DFT results

## alpha-aluminium oxide, Ni at an interstitial site (Ni_i), charge +2, spin 1, about S6 symmetry, nucleus: Ni with 6 O at 1.97 Å and 2 Al at 2.24 Å, part of the defect and with the most spin
HSE06 results
remark: transition-metal guests' couplings missed their lab check; much of the isotropic part may be the PAW potential's error; the orbital term is left out, and may be large
principal component of A(⁶¹Ni) with the smallest absolute value: 69.4 MHz
nickel-61 hyperfine interaction tensor eigenvalue of second-largest magnitude: 69.4 MHz
principal component of A(⁶¹Ni) with the largest absolute value: 85.4 MHz
core-polarisation contribution to a_iso(⁶¹Ni): 78.0 MHz